Computed values

Pt₂CoTi [I4/mmm] by r2SCAN → quadrupole coupling size (Co) 46.0 MHz, highest NQR line (Co) 9.85 MHz
AlGa₂Ni₅ [I4/mmm] by r2SCAN → quadrupole coupling size (Al) 0.746 MHz, highest NQR line (Al) 0.224 MHz